compound	space group	system	functional	result
ordered Sc<sub>0.2</sub>In<sub>0.6</sub>Ga<sub>0.2</sub>N	#160	(11-20) face, 6.9 Å film	r²SCAN+rVV10	CBM depth below vacuum 3.9 eV
CaPd<sub>2</sub>Sn intermetallic	#33	(100) face, 3.7 Å film	DFT-LDA	density of electronic states g(E) within roughly 0.2 eV on either side of the Fermi level 0.577 states/eV per atom